DFT results

r²SCAN predicts that VY3O7 (C222_1) has a shortest V–O distance of 1.76 Å and a shortest Y–O distance of 2.20 Å.

r²SCAN predicts that Mn2CoAl (F-43m) has a shortest Mn–Al distance of 2.53 Å, a shortest Mn–Co distance of 2.53 Å and a nearest-neighbour Mn–Mn distance of 2.53 Å.

r²SCAN gives Ti4As3 (I-43d) a shortest Ti–As distance of 2.58 Å.

r²SCAN gives ZnSr2AsN (P2_1/m) a shortest Zn–N distance of 1.90 Å, a shortest Zn–As distance of 2.45 Å and a shortest Sr–N distance of 2.48 Å.

r²SCAN predicts that CaTi4O9 (P4/n) has a shortest Ti–O distance of 1.66 Å and a shortest Ca–O distance of 2.39 Å.

r2SCAN+U predicts that Ba4CoRe2O12 (R-3m) has a shortest Re–O distance of 1.83 Å, a shortest Co–O distance of 2.13 Å and a shortest Ba–O distance of 2.82 Å.

r²SCAN gives La2C3N6 (C2/m) a shortest C–N distance of 1.21 Å and a shortest La–N distance of 2.49 Å.

r²SCAN gives Nb3LiO8 (C2/c) a shortest Nb–O distance of 1.84 Å and a shortest Li–O distance of 2.10 Å.